DFT results

Indium at the germanium position (In_Ge) (site 1 of 4) in C2 Ge3 (I-4m2) (3.33% In doping) was studied in SOGGA, where its density of states within about 0.4 eV of the Fermi level equals 0.097 states/eV per atom.
Within PET-MAD-S 1.6 (machine-learned potential), a (110) slab of At1 K2 La1 O6 (Fm-3m) (slab thickness = 9.2 Å) is found to have a surface energy of 1.02 J/m2.
A (010) slab of lithium lanthanum rhenium oxide LiLa2ReO6 (P2_1/c) (slab thickness = 11.3 Å) was studied in DFT (r2SCAN), where its electron affinity equals 3.63 eV.
A (010) slab of lithium thallium chloride Li2TlCl3 (Immm) (slab thickness = 7.7 Å) was studied in mBEEF, where its ionization energy equals 6.81 eV.
the Rh-Pt-Zn compound RhPt2Zn3 (P4/mmm) was studied in DFT-PBEsol, where its bulk modulus equals 204 GPa.
A (10-10) slab of hafnium cobalt germanide Hf2Co3Ge (P6_3/mmc) (slab thickness = 4.3 Å) was studied in hybrid DFT (HSE06), where its calculated band gap equals 0.00 eV.
Within DFT (r2SCAN), a neutral lanthanum-on-barium antisite defect (La_Ba) in barium lanthanum oxide BaLaO (P4/nmm) (relative to the pure elements, supercell of 24 atoms) is found to have a formation energy of 0.81 eV.
Within HSE03, a (11-20) slab of manganese tin fluoride Mn2SnF6 (P-31m) (slab thickness = 5.5 Å) is found to have an ionization energy of 6.62 eV.
Within AM05, Mg substituting for Al in InGaAl2N4 (I-42m) (1 in 8) is found to have a calculated widest gap near the Fermi level of 1.894 eV and a calculated gap between filled and empty levels of 0.000 eV.
A (110)-cut slab of Ta-Pt compound TaPt (~9 Å thick ({11-22} of the parent hexagonal lattice)) was studied in DFT (r2SCAN), where its density of states within about 0.2 eV of the Fermi level equals 0.716 states/eV per atom.
Within hybrid DFT (HSE06), As substituting for S (site 5 of 6) in Zn4S3Te (Cm) (1 in 12) is found to have a calculated gap between filled and empty levels of 0.000 eV.
Bismuth at the tin position (Bi_Sn) in A15 Ta3Sn (25% Bi doping) was studied in DFT (r2SCAN), where its lattice constant a equals 5.308 Å, its mean distance from the doped site to its 12 nearest neighbours equals 3.008 Å and its change in volume per atom equals 0.762 %.
A neutral rhodium vacancy (V_Rh) (next to 8 Pt and 4 Rh) in Rh-Pt compound Rh3Pt5 (C2) (32-atom host supercell) was studied in DFT (r2SCAN), where its mean outward shift of the defect site's first shell of neighbours equals -0.048 Å and its largest shift of a host atom equals 0.059 Å.
Within hybrid DFT (HSE06), the Ca-Ag-Bi compound CaAgBi (Pnma) is found to have a volume of 26.8 Å³/atom.
The (001) surface of Rb3Cd2Cl7 (I4/mmm) (13.1 Å film) was studied in HISS+SOC (remark: doubtful: it includes the strain energy of another functional's geometry), where its surface energy equals 0.10 J/m2.
Magnesium at the silver position (Mg_Ag) (next to 9 Ag and 3 Ru) in Ru-Co-Ag compound RuCoAg2 (P-3m1) (25% Mg doping) was studied in DFT-PBEsol, where its density of states within about 0.4 eV of the Fermi level equals 0.958 states/eV per atom, its spin polarisation near the Fermi level equals -22.07 %, its net spin moment of the cell equals 3.849 μB and its largest spin moment on one atom equals 1.754 μB.